r2SCAN+rVV10//rev-vdW-DF2 run on adsorbed CHCHC on the Ni-terminated (100) surface of δ-Ni₂Si (axis convention b < a < c) (remark: the same calculation in rev-vdW-DF2 missed its lab check) finished: ΔE_form (ref. CH₄(g) and H₂(g)) = 3.88 eV